DFT results

With MACE-MPA-0 (machine-learned potential), we obtain for Ba2NbO4 (I4/mmm) a bulk modulus K of 80 GPa.
With HSE06, we obtain for TiFeO3 (Amm2) an enthalpy of formation of -2.50 eV atom⁻¹. In the lab, TiFeO3 (ilmenite, R-3) shows a formation enthalpy of -288.5 kcal/mol.
With PBEsol, we obtain for AlInSe₂ (P4/mmm) a density of states N(E) averaged over approximately EF ± 0.4 eV of 0.454 states/eV per atom, a largest normal-mode wavenumber at the simulation cell's Brillouin-zone center of 171.6 1/cm and an E_mix (ref. InSe and AlSe, both Fm3̄m) of 50.52 meV/atom.
Calculations on Sc₂PdPtZn (Cm) with HSE06 yield an average volume per atom of 18.1 Å³/atom.
Calculations on LuScSi2O7 (C2) with BEEF-vdW yield a conduction-band effective mass of 2.69 m₀.
Calculations on W₂Ru₂GeSi₇ (P4mm) with PBEsol (remark: without LO-TO splitting) yield an ω_max(Γ) of 436 1/cm.
Calculations on CaSc₂Ni₃ (P4/mmm) with LDA yield an enthalpy of formation of -0.38 eV atom⁻¹.
Calculations on V₅Ru (Cmmm) ((100) plane strained biaxially by -1.5%) with PBEsol yield an average volume per atom of 12.7 Å³/atom.